DFT results

1. InAlP2 in the P-4m2 structure with 6.25% substitution of Al by C (6.8×10²⁰ cm⁻³), ordered alloy, periodic array of neutral dopants, at the undoped r2SCAN lattice, site symmetry m, no spin-orbit coupling: r2SCAN (remark: not checked against measurements; another form is close in energy, and other methods may prefer it) computed ⟨EIB⟩ − EV of the lowest minority-spin gap impurity band 1.39 eV, computed lowest minority-spin in-gap impurity band, lower edge relative to the valence band maximum 1.28 eV, computed minority-spin lowest impurity band in the gap, top above the valence band maximum 1.45 eV, occupation of the lowest in-gap minority-spin impurity band 0.0 %, localisation on the C atom of the lowest minority-spin in-gap impurity band 31 %, contribution of the neighbors of C to the lowest minority-spin impurity band in the gap 17 %